Computed values

GaSeS in #53 | r2SCAN meta-GGA | hole effective mass (harmonic mean over directions): 0.649 m_0
ordered Ba0.25Sr0.75ZrO3 in #38 | SG4 (remark: doubtful) | hole effective mass (harmonic mean over directions): 2.001 m_0
B6As5Sb in Pm, -3% biaxial strain in the (100) plane, other dimensions held | GFN1-xTB (tight binding) | hole effective mass (harmonic mean over directions): 0.211 m_0 | energy difference ΔE with respect to the unstrained lattice: 32.46 meV/atom | average in-plane normal stress (+ tensile, − compressive): -13.77 GPa
ZnCu2SiSSe3 in #8 | PBEsol+U | hole effective mass (harmonic mean over directions): 0.320 m_0
HfCe2O6 in #164, uniaxial strain ∥ [0001]: -2% | DFT (PBEsol) | hole effective mass (harmonic mean over directions): 1.750 m_0 | energy difference ΔE with respect to the unstrained lattice: 2.986 meV/atom | uniaxial stress (tension positive): -3.765 GPa
RbAu2PSe4 in I222, +2.25% biaxial strain in the (001) plane | rev-vdW-DF2 | hole effective mass (harmonic mean over directions): 0.799 m_0
coesite (silica) | N12 | hole effective mass (harmonic mean over directions): 4.349 m_0
ZrPbP2O8 in #12, in the BaZrP2O8 lattice | DFT-LDA (remark: doubtful) | hole effective mass (harmonic mean over directions): 2.801 m_0
LuLiS2 in #166, under biaxial strain of -4.5% in the (0001) plane, other dimensions fixed | SCAN | hole effective mass (harmonic mean over directions): 0.523 m_0
RbCuMgS2 in Cmme | r2SCAN meta-GGA (remark: doubtful) | hole effective mass (harmonic mean over directions): 1.039 m_0
InCa2SbO6 in #146 | r2SCAN meta-GGA | hole effective mass (harmonic mean over directions): 2.664 m_0 | VRH shear modulus G: 68.63 GPa | polycrystalline Young's modulus (Hill): 178.3 GPa | elastic tensor component C11: 276.7 GPa | elastic tensor component C12: 132.8 GPa
KHI2 in #166 | DFT (PBEsol) | hole effective mass (harmonic mean over directions): 1.048 m_0 | elastic tensor component C11: 8.02 GPa | elastic tensor component C12: 6.64 GPa | elastic tensor component C13: 7.78 GPa | elastic tensor component C33: 17.77 GPa